Simulation summary

Compound & Symmetry & System & Functional & Remark & Result \\
\hline
AlCrRhO$_{6}$ (aluminum chromium rhodium oxide) & P4$_{2}$nm & at 600 K & r2SCAN meta-GGA & - & intragranular κ$_{lat}$ along the a axis (grain size 100 nm) 5.8 W/(m K); lattice contribution to the thermal conductivity along b within one grain of size 100 nm 5.8 W/(m K); grain-interior phonon thermal conductivity parallel to c at 100 nm grain size 6.9 W/(m K) \\
SrLaGaO$_{4}$ (strontium lanthanum gallate) & I4mm & - & r2SCAN meta-GGA & - & largest longitudinal piezoelectric stress constant 1.59 C/m2; largest longitudinal piezoelectric modulus d 11.5 pC/N; largest shear component of the piezoelectric strain tensor 14.1 pC/N; magnitude of d$_{h}$ 1.0 pC/N; maximum longitudinal piezoelectric voltage coefficient g$_{33}$* 55.7 mV m/N; maximum thickness-mode electromechanical coupling coefficient k_t² 5.2 % \\
monoclinic Cu$_{2}$SiS$_{3}$ & Cc & - & r2SCAN meta-GGA & - & conduction band edge slope dE_c/dT at room temperature with fixed lattice parameters -0.39 meV/K; zero-point renormalization of the conduction band minimum at fixed lattice parameters -85 meV; conduction band edge shift at room temperature (fixed lattice) -157 meV \\
monoclinic scandium oxyfluoride & P2$_{1}$/c & at 600 K & r2SCAN meta-GGA & - & ω at 50% κ$_{ph}$ accumulation (100 nm grains) 141 cm^-1; ω at 90% κ$_{ph}$ accumulation (100 nm grains) 469 cm^-1 \\
SbF5 & C2/c & holes & r²SCAN + SOC & The holes are so heavy that they may hop rather than move in bands, which the calculation assumes & Seebeck coefficient (1e+18 cm⁻³ doping, 900 K) 878 μV/K; Seebeck coefficient (1e+19 cm⁻³ doping, 900 K) 680 μV/K; Seebeck coefficient (1e+20 cm⁻³ doping, 900 K) 481 μV/K; Seebeck coefficient (1e+21 cm⁻³ doping, 900 K) 281 μV/K \\
alpha-calcium pentafluoroaluminate & - & - & HSE06 hybrid DFT & - & ε$_{inf}$ 1.91; index of refraction (n) 1.38; birefringence 0.005; sub-bandgap reflectance 0.026; electronic polarizability volume 5.08 Å³ per formula unit \\
Ba$_{2}$WS$_{5}$ (barium tungsten sulfide) & I4mm & p-type carriers & r²SCAN + SOC & The undoped crystal's own electrons and holes change the coefficient by 10 μV/K or more up to 10¹⁸ per cm³ at 600 K and up to 10¹⁹ at 900 K, and the second set's often at heavier doping and lower temperature too. Those values hang on the gap, and on giving electrons and holes the same relaxation time. r2SCAN usually makes a gap too narrow. HSE06 gives these bands a gap of 1.20 eV & Seebeck coefficient (1e+18 cm⁻³ doping, 900 K) 108 μV/K; Seebeck coefficient (1e+19 cm⁻³ doping, 900 K) 411 μV/K; Seebeck coefficient (1e+20 cm⁻³ doping, 900 K) 284 μV/K; Seebeck coefficient (1e+21 cm⁻³ doping, 900 K) 132 μV/K \\
majindeite (Mg$_{2}$Mo$_{3}$O$_{8}$) & - & mobile electrons & HSE06 + SOC & The electrons are so heavy that they may hop rather than move in bands, which the calculation assumes & Seebeck coefficient (1e+18 cm⁻³ doping, 600 K) -827 μV/K; Seebeck coefficient (1e+19 cm⁻³ doping, 600 K) -628 μV/K; Seebeck coefficient (1e+20 cm⁻³ doping, 600 K) -430 μV/K; Seebeck coefficient (1e+21 cm⁻³ doping, 600 K) -228 μV/K \\
Sc$_{4}$OsCl$_{4}$ (scandium osmium chloride) & C2/c & p-type carriers & HSE06 + SOC & - & Seebeck coefficient (1e+18 cm⁻³ doping, 600 K) 732 μV/K; Seebeck coefficient (1e+19 cm⁻³ doping, 600 K) 534 μV/K; Seebeck coefficient (1e+20 cm⁻³ doping, 600 K) 335 μV/K; Seebeck coefficient (1e+21 cm⁻³ doping, 600 K) 136 μV/K \\
La$_{2}$AgP$_{2}$O & C2/m & - & HSE06 + SOC & - & intrinsic S at room temperature along the principal axis with the smallest σ -138 μV/K; intrinsic S at T = 600 K along the principal axis with the smallest σ -64 μV/K; intrinsic S at T = 900 K along the principal axis with the smallest σ -69 μV/K \\
IrSiTe & P2$_{1}$/c & - & r²SCAN + SOC & The undoped crystal's own electrons and holes change the coefficient by 10 μV/K or more up to 10¹⁸ per cm³ at 900 K, and the second set's often at heavier doping and lower temperature too. Those values hang on the gap, and on giving electrons and holes the same relaxation time. r2SCAN usually makes a gap too narrow. HSE06 gives these bands a gap of 1.51 eV & electrical conductivity per relaxation time σ/τ of the undoped material in its most conductive direction at 600 K 0.00038 ×10¹⁸ per Ω m s; electrical conductivity per relaxation time σ/τ of the undoped material in its most conductive direction at 900 K 0.027 ×10¹⁸ per Ω m s; undoped electrical conductivity over relaxation time along the second principal axis at 600 K 0.00021 ×10¹⁸ per Ω m s; undoped electrical conductivity over relaxation time along the second principal axis at 900 K 0.017 ×10¹⁸ per Ω m s; undoped conductivity-to-relaxation-time ratio in the third most conductive principal direction at 600 K 0.00015 ×10¹⁸ per Ω m s; undoped conductivity-to-relaxation-time ratio in the third most conductive principal direction at 900 K 0.013 ×10¹⁸ per Ω m s \\
antifluorite sodium sulfide & - & - & r2SCAN meta-GGA & - & ε$_{inf}$ 3.20; ionic permittivity 2.97; index of refraction (n) 1.79; birefringence 0.000; sub-bandgap reflectance 0.080; electronic polarizability volume 6.97 Å³ per formula unit \\